Computed values

| compound | space group | functional | result |
|---|---|---|---|
| Li2LaGdF8 | I-4 | r²SCAN | magnetic polarization J 0.52 T |
| YCdCr2O8 | I-4m2 | r²SCAN+U | magnetic polarization J 0.074 T; spin polarization ratio at the Fermi level 100 % |
| MnF6 | P-1 | r²SCAN+U+rVV10 | magnetic polarization J 0.14 T |
| ScZr5Cu6 | Immm | r²SCAN | magnetic polarization J 0.21 T; spin polarization ratio at the Fermi level 14 % |
| Ba2LaFe2O7 | I4/mmm | r²SCAN+U | magnetic polarization J 0.64 T; spin polarization ratio at the Fermi level 100 % |
| CaNi4In | F-43m | r²SCAN | magnetic polarization J 0.086 T; spin polarization ratio at the Fermi level -17 % |
| Zr8S3 | C2/m | r²SCAN | magnetic polarization J 0.015 T; spin polarization ratio at the Fermi level -2 % |
| Sr3InO | C2/m | r²SCAN+rVV10 | magnetic polarization J 0.038 T; spin polarization ratio at the Fermi level 8 % |